DFT results

With DFT-LDA, we obtain for ordered Sb$_{2}$Se$_{2}$Te$_{0.5}$S$_{0.5}$ (P2/m) (-1% (001) biaxial strain) an E(ε) − E(0) of 1.502 meV atom⁻¹ and a direction-averaged in-plane stress σ$_{ip}$ (positive for tension) of -0.906 GPa. Calculations on ordered Cd$_{0.25}$Zn$_{0.5}$Hg$_{0.25}$Se$_{0.25}$Te$_{0.75}$ (Cm) (+1% (001) biaxial strain) with GGA-PBEsol yield an E(ε) − E(0) of 0.927 meV atom⁻¹ and a direction-averaged in-plane stress σ$_{ip}$ (positive for tension) of 0.500 GPa.